{"compound": "HZO (HfZrO4)", "space_group": "P2_1", "system": "N interstitial, alloy with ordered site occupancies, growth conditions best suited to forming the defect, μ_N − μ_N(elemental) = -1.03 eV", "method": "r2SCAN with HSE06 band edges", "remark": "a lower state may be missing; not checked against measurements", "formation energy with Fermi level at valence band top (charge -3) [eV]": 14.85, "formation energy with Fermi level in mid gap [eV]": 5.49}
{"compound": "zinc-blende GeSi", "space_group": "F-43m", "system": "Na on Si's site, in the growth that favours it most, with chemical potentials relative to the elements of -0.42 eV for Na and 0 eV for Si", "method": "r2SCAN with HSE06 band edges", "remark": "not checked against measurements", "formation energy with Fermi level at valence band top (charge 0) [eV]": 3.55, "formation energy with Fermi level at valence band top (charge -2) [eV]": 5.13, "formation energy with Fermi level at valence band top (charge -3) [eV]": 6.30, "formation energy with Fermi level in mid gap [eV]": 3.55}
{"compound": "GeSi3", "space_group": "P-4m2", "system": "C interstitial, alloy with ordered site occupancies, growth conditions best suited to forming the defect, μ_C − μ_C(elemental) = -0.59 eV", "method": "r2SCAN with HSE06 band edges", "remark": "a lower state may be missing; not checked against measurements", "formation energy with Fermi level at valence band top (charge +1) [eV]": 3.73, "formation energy with Fermi level at valence band top (charge 0) [eV]": 3.98, "formation energy with Fermi level at valence band top (charge -1) [eV]": 4.86, "formation energy with Fermi level at valence band top (charge -2) [eV]": 6.44, "formation energy with Fermi level in mid gap [eV]": 3.98}
{"compound": "zinc-blende aluminum phosphide", "system": "substitutional Sb impurity at the P site, at the chemical-potential limit giving the lowest formation energy, Δμ(Sb) = 0 eV, Δμ(P) = -0.95 eV (elemental references)", "method": "r2SCAN with HSE06 band edges", "remark": "not converged with the cell's size; not checked against measurements", "formation energy with Fermi level at valence band top (charge +1) [eV]": 0.32}
{"compound": "rutile GeO2", "space_group": "P42/mnm", "system": "interstitial Cl, in the growth that favours it most, with chemical potentials relative to the elements of -1.2 eV for Cl", "method": "r2SCAN with HSE06 band edges", "remark": "a lower state may be missing; not checked against measurements", "formation energy with Fermi level at valence band top (charge +2) [eV]": 6.13, "formation energy with Fermi level at valence band top (charge +1) [eV]": 7.36, "formation energy with Fermi level at valence band top (charge -1) [eV]": 13.77, "formation energy with Fermi level in mid gap [eV]": 9.24}
{"compound": "zinc-blende boron phosphide", "system": "Li interstitial, dopant-favourable growth limit, μ_Li − μ_Li(elemental) = -0.83 eV", "method": "r2SCAN with HSE06 band edges + a hydrogenic model with r2SCAN's band mass", "remark": "a lower state may be missing; not checked against measurements", "formation energy with Fermi level at valence band top (charge 0) [eV]": 2.93}
{"compound": "tetragonal zirconia", "system": "substitutional Ge impurity at the Zr site, at the chemical-potential limit giving the lowest formation energy, Δμ(Ge) = -3.6 eV, Δμ(Zr) = -8.96 eV (elemental references)", "method": "r2SCAN with HSE06 band edges", "remark": "not checked against measurements", "formation energy with Fermi level at valence band top (charge 0) [eV]": 0.85, "formation energy with Fermi level at valence band top (charge -1) [eV]": 5.96, "formation energy with Fermi level at valence band top (charge -2) [eV]": 9.63, "formation energy with Fermi level in mid gap [eV]": 0.85}
{"compound": "YAl3N4", "space_group": "Cm", "system": "substitutional W impurity at the Al site, ordered alloy structure, 2a position with 4 bonds to N averaging 1.96 Å in the host, growth conditions minimizing the defect formation energy, μ − μ(element) = 0 eV for W and -2.17 eV for Al", "method": "r2SCAN with HSE06 band edges", "remark": "the host itself is unstable; the chemical potentials are unsure; an unsure finite-size correction; not checked against measurements", "formation energy with Fermi level at valence band top (charge +3) [eV]": -4.87, "formation energy with Fermi level at valence band top (charge -3) [eV]": 13.75}
{"compound": "aluminum arsenide (AlAs)", "system": "N interstitial, dopant-favourable growth limit, μ_N − μ_N(elemental) = -2.01 eV", "method": "r2SCAN with HSE06 band edges", "remark": "a lower state may be missing; not checked against measurements", "formation energy with Fermi level at valence band top (charge +1) [eV]": 3.58, "formation energy with Fermi level at valence band top (charge 0) [eV]": 3.90, "formation energy with Fermi level at valence band top (charge -1) [eV]": 5.13, "formation energy with Fermi level at valence band top (charge -3) [eV]": 8.51, "formation energy with Fermi level in mid gap [eV]": 3.90}
{"compound": "indium gallium zinc oxide (ZnInGaO4)", "space_group": "R3m", "system": "substitutional B impurity at the Zn site, at the chemical-potential limit giving the lowest formation energy, Δμ(B) = -2.19 eV, Δμ(Zn) = -0.21 eV (elemental references)", "method": "r2SCAN with HSE06 band edges", "remark": "not checked against measurements", "formation energy with Fermi level at valence band top (charge +1) [eV]": -1.26, "formation energy with Fermi level in mid gap [eV]": 0.26}
{"compound": "germanium (Ge)", "system": "Cu interstitial, dopant-favourable growth limit, μ_Cu − μ_Cu(elemental) = 0 eV", "method": "r2SCAN with HSE06 band edges + a hydrogenic model with r2SCAN's band mass", "remark": "an unsure finite-size correction; a lower state may be missing; not checked against measurements", "formation energy with Fermi level at valence band top (charge 0) [eV]": 2.27}
{"compound": "gallium arsenide (GaAs)", "system": "substitutional Be impurity at the Ga site, at the chemical-potential limit giving the lowest formation energy, Δμ(Be) = -0.1 eV, Δμ(Ga) = -0.6 eV (elemental references)", "method": "r2SCAN with HSE06 band edges", "remark": "not checked against measurements", "formation energy with Fermi level at valence band top (charge -1) [eV]": 0.49, "formation energy with Fermi level in mid gap [eV]": -0.19}
{"compound": "bixbyite indium oxide", "system": "substitutional Na impurity at the In site, Wyckoff 24d, CN = 6 (O), d_avg = 2.19 Å, optimal growth conditions for incorporation, μ_Na = μ_Na(element) + (-2.34 eV), μ_In = μ_In(element) + (-2.98 eV)", "method": "r2SCAN with HSE06 band edges", "remark": "not checked against measurements", "formation energy with Fermi level at valence band top (charge 0) [eV]": 3.61, "formation energy with Fermi level at valence band top (charge -2) [eV]": 6.64, "formation energy with Fermi level in mid gap [eV]": 3.61}
{"compound": "rhombohedral barium titanate", "space_group": "R3m", "system": "substitutional C impurity at the O site, at the chemical-potential limit giving the lowest formation energy, Δμ(C) = 0 eV, Δμ(O) = -4.56 eV (elemental references)", "method": "r2SCAN with HSE06 band edges", "remark": "not checked against measurements", "formation energy with Fermi level at valence band top (charge +4) [eV]": -7.05, "formation energy with Fermi level at valence band top (charge +3) [eV]": -4.05, "formation energy with Fermi level at valence band top (charge +2) [eV]": -1.86, "formation energy with Fermi level at valence band top (charge +1) [eV]": 0.65, "formation energy with Fermi level at valence band top (charge 0) [eV]": 3.03, "formation energy with Fermi level at valence band top (charge -1) [eV]": 5.76}
{"compound": "GaAl7N8", "space_group": "Cm", "system": "Fe interstitial, alloy with ordered site occupancies, growth conditions best suited to forming the defect, μ_Fe − μ_Fe(elemental) = -0.09 eV", "method": "r2SCAN with HSE06 band edges", "remark": "a lower state may be missing; the defect may not keep this charge in a larger cell; an unsure finite-size correction; not checked against measurements", "formation energy with Fermi level at valence band top (charge +4) [eV]": 1.12}
{"compound": "alpha-quartz silica", "system": "Mg interstitial, dopant-favourable growth limit, μ_Mg − μ_Mg(elemental) = -1.75 eV", "method": "r2SCAN with HSE06 band edges", "remark": "a lower state may be missing; an unsure finite-size correction; not checked against measurements", "formation energy with Fermi level at valence band top (charge +2) [eV]": -6.36, "formation energy with Fermi level in mid gap [eV]": 1.43}
{"compound": "beta-gallium oxide", "system": "Ti interstitial, dopant-favourable growth limit, μ_Ti − μ_Ti(elemental) = -3.27 eV", "method": "r2SCAN with HSE06 band edges", "remark": "a lower state may be missing; not checked against measurements", "formation energy with Fermi level at valence band top (charge +2) [eV]": -2.11}
{"compound": "2H-molybdenum diselenide", "system": "substitutional Sb impurity at the Se site, at the chemical-potential limit giving the lowest formation energy, Δμ(Sb) = -0.06 eV, Δμ(Se) = -1.13 eV (elemental references)", "method": "r2SCAN+rVV10 with HSE06 band edges", "remark": "not checked against measurements", "formation energy with Fermi level at valence band top (charge -1) [eV]": 1.32, "formation energy with Fermi level in mid gap [eV]": 0.63}
{"compound": "h-BN", "space_group": "P63/mmc", "system": "Si on N's site, in the growth that favours it most, with chemical potentials relative to the elements of 0 eV for Si and -2.75 eV for N", "method": "r2SCAN+rVV10 with HSE06 band edges", "remark": "not converged with the cell's size; not checked against measurements", "formation energy with Fermi level at valence band top (charge +1) [eV]": 4.47, "formation energy with Fermi level at valence band top (charge -1) [eV]": 9.48, "formation energy with Fermi level at valence band top (charge -2) [eV]": 15.04}
{"compound": "C", "space_group": "Fd-3m", "system": "Ru on C's site, in the growth that favours it most, with chemical potentials relative to the elements of 0 eV for Ru and 0.12 eV for C", "method": "r2SCAN with HSE06 band edges", "remark": "not converged with the cell's size; not checked against measurements", "formation energy with Fermi level at valence band top (charge +1) [eV]": 8.86, "formation energy with Fermi level at valence band top (charge 0) [eV]": 9.21, "formation energy with Fermi level at valence band top (charge -1) [eV]": 14.18, "formation energy with Fermi level in mid gap [eV]": 9.21}
{"compound": "indium antimonide (InSb)", "system": "Ta interstitial, dopant-favourable growth limit, μ_Ta − μ_Ta(elemental) = -0.11 eV", "method": "r2SCAN+rVV10 with HSE06 band edges", "remark": "an unsure finite-size correction; a lower state may be missing; the defect may not keep this charge in a larger cell; not checked against measurements", "formation energy with Fermi level at valence band top (charge +4) [eV]": 3.41}
{"compound": "Cu2O", "space_group": "Pn-3m", "system": "Pd on Cu's site, in the growth that favours it most, with chemical potentials relative to the elements of -0.4 eV for Pd and 0 eV for Cu", "method": "r2SCAN with HSE06 band edges", "remark": "not checked against measurements", "formation energy with Fermi level at valence band top (charge +1) [eV]": 0.19, "formation energy with Fermi level at valence band top (charge 0) [eV]": 0.91, "formation energy with Fermi level at valence band top (charge -1) [eV]": 2.34, "formation energy with Fermi level in mid gap [eV]": 0.91}
{"compound": "2H-WSe2", "space_group": "P63/mmc", "system": "Ge on Se's site, in the growth that favours it most, with chemical potentials relative to the elements of 0 eV for Ge and -0.92 eV for Se", "method": "r2SCAN+rVV10 with HSE06 band edges", "remark": "the defect may not keep this charge in a larger cell; not checked against measurements", "formation energy with Fermi level at valence band top (charge +2) [eV]": 2.91, "formation energy with Fermi level at valence band top (charge +1) [eV]": 2.51}
{"compound": "cubic scandium oxide", "system": "P interstitial, μi = μi(pure element) for every species", "method": "DFT-HSE06", "remark": "a lower state may be missing; an unsure finite-size correction; not checked against measurements", "formation energy with Fermi level at valence band top (charge +5) [eV]": -10.46}
{"compound": "cubic cadmium sulfide", "space_group": "F-43m", "system": "substitutional Cu impurity at the Cd site, at the chemical-potential limit giving the lowest formation energy, Δμ(Cu) = -0.2 eV, Δμ(Cd) = -1.24 eV (elemental references)", "method": "r2SCAN with HSE06 band edges", "remark": "not checked against measurements", "formation energy with Fermi level at valence band top (charge -1) [eV]": 1.93}
{"compound": "rutile MgF2", "space_group": "P42/mnm", "system": "interstitial As, in the growth that favours it most, with chemical potentials relative to the elements of 0 eV for As", "method": "r2SCAN with HSE06 band edges", "remark": "a lower state may be missing; an unsure finite-size correction; not checked against measurements", "formation energy with Fermi level at valence band top (charge +5) [eV]": -7.75, "formation energy with Fermi level at valence band top (charge +4) [eV]": -6.67, "formation energy with Fermi level at valence band top (charge +3) [eV]": -6.43, "formation energy with Fermi level at valence band top (charge +2) [eV]": -3.16, "formation energy with Fermi level at valence band top (charge -3) [eV]": 30.87}
{"compound": "wurtzite beryllium oxide", "space_group": "P6_3mc", "system": "substitutional Mg impurity at the Be site, at the chemical-potential limit giving the lowest formation energy, Δμ(Mg) = -4.85 eV, Δμ(Be) = -4.85 eV (elemental references)", "method": "r2SCAN with HSE06 band edges", "remark": "not converged with the cell's size; not checked against measurements", "formation energy with Fermi level at valence band top (charge 0) [eV]": 1.37, "formation energy with Fermi level at valence band top (charge -1) [eV]": 10.78, "formation energy with Fermi level at valence band top (charge -2) [eV]": 19.78, "formation energy with Fermi level in mid gap [eV]": 1.37}
{"compound": "In3AlAs4", "space_group": "P-43m", "system": "interstitial C, an ordered alloy, in the growth that favours it most, with chemical potentials relative to the elements of 0 eV for C", "method": "r2SCAN+rVV10 with HSE06 band edges", "remark": "a lower state may be missing; the defect may not keep this charge in a larger cell; not checked against measurements", "formation energy with Fermi level at valence band top (charge +3) [eV]": 4.69}
{"compound": "alpha-arsenic triselenide", "system": "substitutional Y impurity at the As site, occupying the 4e lattice site, which has 3 selenium nearest neighbours at 2.42 Å on average, grown to best favour this defect, with yttrium and arsenic chemical potentials of -5.14 eV and 0 eV measured from their elemental values", "method": "r2SCAN+rVV10 with HSE06 band edges", "remark": "not converged with the cell's size; not checked against measurements", "formation energy with Fermi level at valence band top (charge +2) [eV]": 0.54, "formation energy with Fermi level at valence band top (charge +1) [eV]": 1.06, "formation energy with Fermi level at valence band top (charge 0) [eV]": 1.20, "formation energy with Fermi level in mid gap [eV]": 1.20}
{"compound": "ScAl7N8", "space_group": "Cm", "system": "Co interstitial, ordered alloy, chemical potentials referenced to the elemental phases", "method": "DFT-HSE06", "remark": "a lower state may be missing; a hybrid suits this metal reservoir poorly; not checked against measurements", "formation energy with Fermi level at valence band top (charge -1) [eV]": 9.34}
{"compound": "hexagonal lanthanum oxide", "system": "Pt interstitial, dopant-favourable growth limit, μ_Pt − μ_Pt(elemental) = 0 eV", "method": "r2SCAN with HSE06 band edges", "remark": "a lower state may be missing; not checked against measurements", "formation energy with Fermi level at valence band top (charge +3) [eV]": -2.36, "formation energy with Fermi level at valence band top (charge +2) [eV]": -0.85, "formation energy with Fermi level at valence band top (charge +1) [eV]": 2.07, "formation energy with Fermi level at valence band top (charge 0) [eV]": 3.89}
{"compound": "3C-SiC", "space_group": "F-43m", "system": "interstitial Mg, in the growth that favours it most, with chemical potentials relative to the elements of -0.01 eV for Mg", "method": "r2SCAN with HSE06 band edges + a hydrogenic model with r2SCAN's band mass", "remark": "a lower state may be missing; not checked against measurements", "formation energy with Fermi level at valence band top (charge +1) [eV]": 4.39, "formation energy with Fermi level at valence band top (charge 0) [eV]": 6.57}